Computed values

Task: estimate the PBEsol result for TaScP2 (space group P-3m1, no. 164) (+1% biaxial strain parallel to (0001)).
Answer: out-of-plane strain normal to (0001) -0.835 %

Q: What does PBEsol give for SnMn3 (space group P63/mmc, no. 194) (-0.5% biaxial strain parallel to (0001))?
A: The out-of-plane strain normal to (0001) is 0.282 %.

Task: estimate the PBE result for Ga5In2P7 (space group R3m, no. 160) (+0.75% biaxial strain parallel to (0001)).
Answer: out-of-plane strain normal to (0001) -0.332 %

Q: What does PBE give for Mo2Ti2C3Si (space group P63/mmc, no. 194) (-1.6% biaxial strain parallel to (0001))?
A: The out-of-plane strain normal to (0001) is 1.242 %.

Task: estimate the PBEsol result for beta-trigermanium tetranitride (+2.4% biaxial strain parallel to (0001)).
Answer: out-of-plane strain normal to (0001) -1.036 %

Task: estimate the r2SCAN result for Zn3MgO4 (space group P3m1, no. 156) (-1% biaxial strain parallel to (0001)).
Answer: out-of-plane strain normal to (0001) 1.015 %

Q: What does rVV10 give for PbGeSe3 (space group P3m1, no. 156) (-1.5% biaxial strain parallel to (0001))?
A: The out-of-plane strain normal to (0001) is 1.984 %.

Q: What does r2SCAN give for Mo2W (space group P-3m1, no. 164) (-0.5% biaxial strain parallel to (0001))?
A: The out-of-plane strain normal to (0001) is 0.449 %.

Q: What does PBEsol give for SnPbSTe (space group R3m, no. 160) (-1.2% biaxial strain parallel to (0001))?
A: The out-of-plane strain normal to (0001) is 1.362 %.

Task: estimate the PBE result for Li5Sb (space group R32) (-0.8% biaxial strain in the (0001) plane).
Answer: out-of-plane strain normal to (0001) 0.219 %

Q: What does PBEsol give for ZnCdO2 (space group P3m1, no. 156) (-0.75% biaxial strain parallel to (0001))?
A: The out-of-plane strain normal to (0001) is 0.745 %.

Q: What does PBE give for Ti4VCN4 (space group R3m) (-0.75% biaxial strain in the (0001) plane)?
A: The out-of-plane strain normal to (0001) is 0.504 %.